r²SCAN+rVV10 gives Bi₄AgS₇ (No. 8) a formation energy per atom of -0.35 eV/atom.

r²SCAN gives NaTi4SiN3 (Cmcm) an average volume per atom of 13.3 A^3/atom.